Task: estimate the ωB97X-D3(BJ) result for the reactant-side complex (gas-phase protolysis, Ga(C₂H₅)(NH₂)₂ + NH₃ → Ga(NH₂)₃ + C₂H₆) (multiplicity = 1).
Answer: d(Ga–C) for the bond broken by the reaction 1.98 Å, Mayer bond order for the gallium–carbon bond that undergoes cleavage in the reaction 1.01, d(H–N) for the bond broken by the reaction 1.01 Å, Mayer bond order for the hydrogen–nitrogen bond that undergoes cleavage in the reaction 0.97, Ga-N bond distance (bond that forms during the reaction) 2.17 Å and bond order (Mayer) of the Ga–N bond formed on going from reactants to products 0.40